Calculated properties

Al-substituted 3C-SiC (F-43m) at a doping level of 1.5×10²¹ atoms/cm³ (3.12% of C lattice positions) (periodic array of neutral dopants, at the undoped r2SCAN lattice, no spin-orbit coupling) was studied in TASK on r²SCAN geometries (remark: not checked against measurements), where its computed E$_C$ − E$_V$ of the undoped host equals 1.990 eV. Within HSE06 on r²SCAN geometries, GaN (P63mc) with Zn on 6.25% of the Ga sites (2.7×10²¹ cm⁻³) (periodic array of neutral dopants, at the undoped r2SCAN lattice, no spin-orbit coupling) (remark: not checked against measurements) is found to have a computed E$_C$ − E$_V$ of the undoped host of 3.199 eV. SnO2 (P42/mnm) with Ti on 3.12% of the Sn sites (8.6×10²⁰ cm⁻³) (periodic array of neutral dopants, at the undoped r2SCAN lattice, no spin-orbit coupling) was studied in r2SCAN (remark: not checked against measurements), where its computed E$_C$ − E$_V$ of the undoped host equals 1.787 eV and its computed HOMO–LUMO gap of the doped supercell over the sampled k-points equals 1.868 eV. Within LAK on r²SCAN+rVV10 geometries, hexagonal 2H-MoSe$_2$ (P63/mmc) with Se sites 1.56% occupied by P (5.0×10²⁰ dopants/cm³) (bulk layered crystal, periodic array of neutral dopants, at the undoped r2SCAN+rVV10 lattice, no spin-orbit coupling) (remark: not checked against measurements) is found to have a computed E$_C$ − E$_V$ of the undoped host of 1.063 eV.